Calculated properties

Compound, Case, Functional, Remark, Result
the reaction CH2CC* → CHCC* + H* on Mo(110), -, rev-vdW-DF2, this method missed its lab check, activation barrier from the adsorbed reactant 0.58 eV
reaction Ir(CH2CHCHCH2)(Cp)* → Ir(CH2CHCCH2)(Cp)* + H* on Ir(211), -, RPBE//rev-vdW-DF2, "the barrier may be far too high, as the path may not begin at the reactant's lowest pose", activation barrier from the adsorbed reactant 0.27 eV; energy of the transition state relative to the gas-phase reactant -1.57 eV
the reaction HN(CH3)2* → CH3NHCH2* + H* on Si-terminated CoSi2(111), -, r2SCAN+rVV10//rev-vdW-DF2, the same calculation in rev-vdW-DF2 missed its lab check, activation barrier from the adsorbed reactant 1.16 eV; energy of the transition state relative to the gas-phase reactant -0.29 eV
CH3N(CH2)CHCN(CH3)CH3* → CH3N(CH)CHCN(CH3)CH3* + H* on Co(0001), -, r2SCAN+rVV10//rev-vdW-DF2, the same calculation in rev-vdW-DF2 missed its lab check, activation barrier from the adsorbed reactant 0.58 eV
CH3CHCH* → CH3CCH* + H* on Rh(111), -, optB88-vdW//rev-vdW-DF2, the same calculation in rev-vdW-DF2 missed its lab check, activation barrier from the adsorbed reactant 0.28 eV
reaction N2* → 2 N* on N/Ti-terminated TiN(100), -, optB88-vdW//rev-vdW-DF2, the same calculation in rev-vdW-DF2 missed its lab check; a much lower path may exist, activation barrier from the adsorbed reactant 3.60 eV; energy of the transition state relative to the gas-phase reactant 3.08 eV
WBr5* → WBr4* + Br* on W(110), -, RPBE//rev-vdW-DF2, it probably has a faster way to split; further bonds break past the saddle, activation barrier from the adsorbed reactant 0.05 eV; energy of the transition state relative to the gas-phase reactant -3.86 eV
reaction AlH3(N(CH3)3)* → AlH2(N(CH3)3)* + H* on Al/Ni-terminated NiAl(110) precovered with 3.2 CH2CHCH2 per nm², slab area 0.94 × 10⁻¹⁴ cm² per cell, rev-vdW-DF2, this method missed its lab check on clean surfaces' barriers, "activation barrier from the adsorbed reactant 0.14 eV; energy of the transition state relative to the gas-phase reactant -1.36 eV; energy of the transition state less that on the clean surface, both relative to the gas 0.48 eV"
the reaction SiHI* → SiI* + H* on Ru/Si-terminated CsCl-type RuSi(110), -, rev-vdW-DF2, this method missed its lab check, activation barrier from the adsorbed reactant 0.32 eV
decomposition of chemisorbed or physisorbed CH3C(O)CC(CH3)O to surface-bound CH3CCC(CH3)O and O on Al/Rh-terminated RhAl(110), -, rev-vdW-DF2, this method missed its lab check, activation barrier from the adsorbed reactant 0.72 eV
the reaction CCHCCHC* → CHCCHC* + C* on Ru(10-11), -, rev-vdW-DF2, this method missed its lab check, activation barrier from the adsorbed reactant 0.48 eV
RuH2(PF3)2* → RuH(PF3)2* + H* on the Al-terminated RuAl(100) surface, -, r2SCAN+rVV10//rev-vdW-DF2, the same calculation in rev-vdW-DF2 missed its lab check, activation barrier from the adsorbed reactant 1.38 eV
the reaction CH3CCH2* → CH2CCH2* + H* on Cu(111), -, optB88-vdW//rev-vdW-DF2, the same calculation in rev-vdW-DF2 missed its lab check, activation barrier from the adsorbed reactant 1.08 eV
scission of PF2* into PF* and F* on the (011) face of IrSi terminated by Si (axes b < a < c), -, rev-vdW-DF2, this method missed its lab check, activation barrier from the adsorbed reactant 0.38 eV
the reaction CH3NHCHCH2* → CH3NHCCH2* + H* on Co/Si-terminated CoSi(100), -, optB88-vdW//rev-vdW-DF2, the same calculation in rev-vdW-DF2 missed its lab check, activation barrier from the adsorbed reactant 0.91 eV; energy of the transition state relative to the gas-phase reactant -0.85 eV
ZnCl2* → ZnCl* + Cl* on Ni(111), -, RPBE//rev-vdW-DF2, -, activation barrier from the adsorbed reactant 0.10 eV; energy of the transition state relative to the gas-phase reactant -0.46 eV